Simulation summary

Ac2SeH4 (space group R-3m)
functional: mBJ
electron effective mass: 0.64 electron masses

C32H22CuN8O4S4 (space group P1), P = 4 GPa
functional: AK13
remark: doubtful
electron effective mass: 2.84 electron masses